Calculated properties

Formula, Symmetry, Functional, K_0 [GPa]
CoRhAs2, "Pmn21, #31", PET-OMat-S (machine-learned potential), 148